When PtNiGeSi in Pm is calculated with PET-OMat-S (machine-learned potential), the lowest optical phonon at the zone centre (negative if imaginary) is 68.85 cm⁻¹.